missing oxygen atom in an amorphous InGaZnO4 network quenched at 270 K/ps, mean over samples by DD-PBE0 + transition-state theory with r2SCAN prefactors (remark: a learned potential made the glass; not checked against measurements) => log10 of the defect's diffusivity in cm²/s (charge +2, at 100 °C) -21.1, log10 of the defect's diffusivity in cm²/s (charge +2, at 200 °C) -16.9, log10 of the defect's diffusivity in cm²/s (charge +2, at 300 °C) -14.1, log10 of the defect's diffusivity in cm²/s (charge +2, at 400 °C) -12.2
H_i defect in amorphous Ga-Zn oxide, cation ratio Ga:Zn = 1:1, 162-atom cell, configuration 8 by HISS + transition-state theory with r2SCAN prefactors (remark: a learned potential made the glass; the activation energy is too high, to judge by measurements) => log10 of the defect's diffusivity in cm²/s (at 100 °C, Fermi level at the conduction band minimum, with trapping at charge -1) -18.9, log10 of the defect's diffusivity in cm²/s (at 200 °C, Fermi level at the conduction band minimum, with trapping at charge -1) -15.1, log10 of the defect's diffusivity in cm²/s (at 300 °C, Fermi level at the conduction band minimum, with trapping at charge -1) -12.6, log10 of the defect's diffusivity in cm²/s (at 400 °C, Fermi level at the conduction band minimum, with trapping at charge -1) -10.9
oxygen vacancy in amorphous mixed In–Ga oxide, metal ratio In:Ga = 1:2, 180-atom cell, configuration 4 by HISS + transition-state theory with r2SCAN prefactors (remark: a learned potential made the glass; not checked against measurements; corrected for the glass's own relaxation) => log10 of the defect's diffusivity in cm²/s (charge +2, at 100 °C) -21.8, log10 of the defect's diffusivity in cm²/s (charge +2, at 200 °C) -17.4, log10 of the defect's diffusivity in cm²/s (charge +2, at 300 °C) -14.6, log10 of the defect's diffusivity in cm²/s (charge +2, at 400 °C) -12.6
oxygen vacancy in amorphous mixed Ga–Zn oxide, metal ratio Ga:Zn = 5:1, 174-atom cell, configuration 3 by HSE06 + transition-state theory with r2SCAN prefactors (remark: a learned potential made the glass; not checked against measurements; corrected for the glass's own relaxation) => log10 of the defect's diffusivity in cm²/s (charge +2, at 100 °C) -22.1, log10 of the defect's diffusivity in cm²/s (charge +2, at 200 °C) -17.7, log10 of the defect's diffusivity in cm²/s (charge +2, at 300 °C) -14.8, log10 of the defect's diffusivity in cm²/s (charge +2, at 400 °C) -12.8